Computed values

GAM run on ScHfAu₄, film, in (010) orientation,, thickness ≈ 9 Å, indexed as {100} in the underlying tetragonal cell finished: DOS within ~0.2 eV of EF = 0.646 states/eV per atom
r²SCAN run on PdAu₂Zn₆ (C2/m, #12), (100) slab, 8.3 Å slab (remark: doubtful) finished: DOS within ~0.2 eV of EF = 0.346 states/eV per atom
WC run on BaFeN₃ (C2/m, #12), (010) slab, 4.4 Å slab finished: DOS within ~0.2 eV of EF = 0.425 states/eV per atom, spin polarization P close to the Fermi level = -51.61 %, maximum site-projected spin moment = 0.277 μ_B
vdW-DF run on CrFeCoGa (F4̄3m, #216), (110) slab, 4.0 Å slab (remark: doubtful) finished: DOS within ~0.2 eV of EF = 1.203 states/eV per atom, maximum site-projected spin moment = 0.981 μ_B